crystal  symmetry  case  theory  remark  midgap formation energy [eV]
orthorhombic CdSbS2Cl  Pnma, #62  Cd-on-Sb antisite, at the allowed chemical potentials that minimize its formation energy  r2SCAN with HSE06 band edges  further charges may be stable  0.55
monoclinic Mg3Al14O24  Cm, #8  H in an interstitial position, at the allowed chemical potentials that minimize its formation energy  r2SCAN with HSE06 band edges  further charges may be stable  0.41
tetragonal MgGa2O4  P4_122, #91  Ga-on-Mg antisite, at the allowed chemical potentials that minimize its formation energy  r2SCAN with HSE06 band edges  further charges may be stable  -1.34
Ba3ThSe5S2  Imm2  Cl on S's site, in the growth that favours it most  r2SCAN+rVV10 with HSE06 band edges  -  0.59
beta-MgMoO4  C2/m, #12  substitutional Cl on the O site, Wyckoff site 8j, x = 0.14, y = 0.36, z = 0.61, optimal growth conditions for forming the defect  r2SCAN with HSE06 band edges  -  0.68
monoclinic Na2Te2O5  C2/c, #15  Na self-interstitial, at the allowed chemical potentials that minimize its formation energy  r2SCAN with HSE06 band edges  further charges may be stable  1.42
alpha-AgGaO2  -  substitutional Cl on the O site, atomic chemical potentials pinned by the products of host decomposition  r2SCAN with HSE06 band edges  further charges may be stable  2.69
monoclinic Cu2Al2TeS3  C2, #5  substitutional vanadium on the Cu site, at the allowed chemical potentials that minimize its formation energy  r2SCAN with HSE06 band edges  -  1.30
tetragonal InGaN2  I-42d, #122  substitutional O on the N site, atomic chemical potentials pinned by the products of host decomposition  r2SCAN with HSE06 band edges  -  -0.58
rhombohedral CaGa2As2  R-3m, #166  Ca-site vacancy, at the allowed chemical potentials that minimize its formation energy  r2SCAN with HSE06 band edges  further charges may be stable  -0.35
monoclinic MgBe2S3  Cc, #9  substitutional Li on the Be site, under growth conditions most conducive to the defect, on the 4a site at (0.5, 0.24, 0.99)  r2SCAN with HSE06 band edges  further charges may be stable  -0.01
beta-Si3N4  P63/m  Ir on Si's site, in the growth that favours it most  r2SCAN with HSE06 band edges  -  6.50
YMgInS4  Imma  Mg vacancy, in the growth that favours it most  r2SCAN with HSE06 band edges  further charges may be stable  1.95
orthorhombic MgHg2S3  Cmc2_1, #36  S-site vacancy, 8b site (0.16, 0.33, 0.88), under growth conditions most favorable to the defect  r2SCAN+rVV10 with HSE06 band edges  -  1.23
orthorhombic Sb4Se3S3  Pmc2_1, #26  substitutional F on the S site, 2b site (0.5, 0.45, 0.27), under growth conditions most favorable to the defect  r2SCAN+rVV10 with HSE06 band edges  -  0.28
Gd2S3-type Y2O3  Pnma  Y vacancy, site 4c at 0.18 0.25 0.2, in the growth that favours it most  r2SCAN with HSE06 band edges  further charges may be stable  0.96
cubic CdZn3Te4  P-43m, #215  Cd-on-Zn antisite, at the allowed chemical potentials that minimize its formation energy  r2SCAN+rVV10 with HSE06 band edges  -  0.02
tetragonal KCdSb  P4/nmm, #129  Sb-site vacancy, at the allowed chemical potentials that minimize its formation energy  r2SCAN+rVV10 with HSE06 band edges  further charges may be stable  1.16
monoclinic Sr3Ga2P4  C2/c, #15  substitutional Si on the Ga site, at the allowed chemical potentials that minimize its formation energy  r2SCAN with HSE06 band edges  -  0.54
orthorhombic Al4SnO7  Pmn2_1, #31  substitutional Si on the Al site, 4b site (0.12, 0.17, 0), under growth conditions most favorable to the defect  r2SCAN with HSE06 band edges  -  0.36
hexagonal MoSeS  P-6m2, #187  substitutional F on the S site, at the allowed chemical potentials that minimize its formation energy  r2SCAN+rVV10 with HSE06 band edges  -  1.42
AgCuGa2Se4  I-4  Se vacancy, in the growth that favours it most  r2SCAN with HSE06 band edges  -  1.55
orthorhombic BaP4Te2  Pnma, #62  H in an interstitial position, at the allowed chemical potentials that minimize its formation energy  r2SCAN+rVV10 with HSE06 band edges  further charges may be stable  1.38
hexagonal AcCl3  P6_3/m, #176  substitutional O on the Cl site, at the allowed chemical potentials that minimize its formation energy  r2SCAN+rVV10 with HSE06 band edges  -  0.46